Computed values

Calculations on the scandium chromium oxide Sc2Cr3O12 (P-1) with r²SCAN+rVV10 yield a formation energy of -2.4 eV per atom.